Within DFT-LDA, CsRbNa2Se2 (P4mm) (remark: without LO-TO splitting) is found to have a highest-frequency Γ mode without LO–TO splitting of 205 cm⁻¹.